When one impact of a neutral 6.8 eV Xe atom on uncovered Pt(111) substrate (45° off-normal incidence, aimed along a line 1.40 Å from one top-layer Pt atom and 1.12 Å from another, substrate temperature 0 K) is calculated with r²SCAN molecular dynamics (remark: not checked against measurements; one trajectory, not a mean), the exit energy of the reflected Xe is 3.80 eV, the reflected Xe energy as a percentage of its incident energy is 55.9 %, the exit angle of the scattered Xe from the surface normal is 55 degrees and the deflection angle of the reflected Xe from its incoming direction is 80 degrees.